crystal; space group; system; theory; remark; ¹⁴N nuclear quadrupole coupling constant [MHz]; site spin magnetisation (Voronoi-cell integration) [electrons]
wurtzite aluminum nitride; -; Mg substituting for Al neighboring Zn substituting for Al, charge 0, spin 1, about Cs symmetry, nucleus: N with 2 Al at 1.88 Å, 1 Mg at 2.06 Å and 1 Zn at 2.06 Å, with the most spin; r²SCAN on HSE06 geometries; -; 4.47; 0.589
c-boron nitride; -; C substituting for B neighboring C substituting for B, charge -1, spin 1/2, about C1 symmetry, nucleus: N with 3 B at 1.47 to 1.49 Å, 1.95 Å from the atom with the most spin; r²SCAN on HSE06 geometries; this charge is never the stable one; -1.61; 0.257
wurtzite GaN; P63mc; Cd on Ga's site next to interstitial Ga, charge +1, spin 1/2, about Cs symmetry, nucleus: N with 4 Ga at 1.94 to 1.97 Å, 2.79 Å from the atom with the most spin; r²SCAN on HSE06 geometries; this charge is never the stable one; 0.63; 0.065
β-silicon nitride; -; Tc substituting for Si, charge +2, spin 1/2, about Cs symmetry, nucleus: N with 2 Si at 1.78 to 1.79 Å and 1 Tc at 1.83 Å, 1.83 Å from the atom with the most spin; r²SCAN on HSE06 geometries; -; 0.86; 0.012